DFT results

Formula	Symmetry	System	Theory	Remark	Result	observed
rhombohedral Ba₂AgCu	R3m, rhombohedral	-1% (112̄0) biaxial strain	r²SCAN	-	cell volume per atom 38.5 Å³ per atom	-
hexagonal InCu	P6₃/mmc, hexagonal	-	AM05	-	density of states within about 0.2 eV of the Fermi energy 0.438 states/eV per atom; average electron speed at the Fermi level 10.41 10⁵ m/s	-
monoclinic BiSAt	P2₁/m, monoclinic	-	PET-MAD-S 1.6+D3(BJ) (machine-learned potential)	doubtful: it relaxed to a cell whose proportions differ from the given one's by over 8%; without LO-TO splitting	maximum zone-center phonon frequency (no LO-TO splitting) 249 cm^-1	-
HfPt2S6	R-3	-	rVV10	without LO-TO splitting	maximum zone-center phonon frequency (no LO-TO splitting) 325 cm^-1	-
tetragonal ordered In₀.₂Ga₀.₈As	I4̄m2, tetragonal	-	GFN1-xTB (tight binding)	-	bulk modulus K 59 GPa	-
monoclinic KC₂O₂	C2/m, monoclinic	-	PBEsol	doubtful	hole effective mass (harmonic mean over directions) 4.163 m0	-
YHg2	P6/mmm	-	LDA	-	lowest optical phonon frequency at Γ (imaginary shown as negative) 36.75 cm^-1	-
tetragonal Mg₃BeP₂O	P4/mmm, tetragonal	-	HSE06	-	cell volume per atom 17.1 Å³ per atom	-
hexagonal LuIr	P6₃/mmc, hexagonal	-1.2% [0001] uniaxial strain	HSE06	-	density of states within about 0.2 eV of the Fermi energy 0.593 states/eV per atom; average electron speed at the Fermi level 3.500 10⁵ m/s; strain energy Es 1.099 meV/atom; uniaxial stress (tension positive) -1.138 GPa	-
wurtzite GaN	P63mc	+6.75% shear strain between [11-20] and [1-100]	HSE06	-	calculated band gap 2.97 eV	unstrained GaN (P63mc): band gap 3.39 eV (300 K)
monoclinic ordered K₁.₅Rb₀.₅GeAs₂	Cm, monoclinic	uniaxial ε_[100] = +2%, ε⊥ = 0	r²SCAN	doubtful	static k value 10.8	-
hexagonal Y₃CuSnS₇	P6₃, hexagonal	+3% (0001) biaxial strain	PBEsol	-	static k value 18.8	-